When orthorhombic RuRhCo₆ (Pmm2) ((001)-plane biaxial strain: -2%) is calculated with GGA-PBEsol (remark: doubtful), the strain-induced change in total energy is 14.11 meV atom⁻¹. We ran GGA-PBEsol on W3MoO12 (Pmm2) (+1% biaxial strain in the (010) plane) and found that its strain-induced change in total energy is 1.797 meV atom⁻¹ and its mean biaxial stress (tension positive) is 2.285 GPa. When cubic Rb₂AuTlF₆ (Fm3̄m) is calculated with M06-SX, the calculated energy gap is 0.8 eV. We ran HSE06 hybrid DFT on ZrAuSb (Pnma) and found that its E_f is -0.5 eV atom⁻¹. When monoclinic Mg₃Y₂Lu₂Co₂ (C2/m) (C2/m ordering, 42% unlike pairs) is calculated with r2SCAN+rVV10 (remark: doubtful: it includes the strain energy of another functional's geometry), the E_f is -0.1 eV atom⁻¹. We ran LAK on tetragonal Ti₂AuAl (I4/mmm) and found that its atomic volume is 17 A^3/atom. When monoclinic AgAu₇CuSn₂ (Cm) (uniaxial [100] strain of -0.75%) is calculated with r2SCAN meta-GGA, the calculated energy gap is 0.0 eV. We ran SevenNet-l3i5 (machine-learned potential) on trigonal InCdCrBr₆ (P312) and found that its elastic modulus C44 is 7.31 GPa, its Poisson's ratio ν_H in the Hill approximation is 0.294, its longitudinal sound speed in the polycrystalline material is 2.427 km s⁻¹, its isotropic aggregate V_S is 1.310 km s⁻¹ and its Debye temperature Θ_D from the average sound velocity is 135.8 K.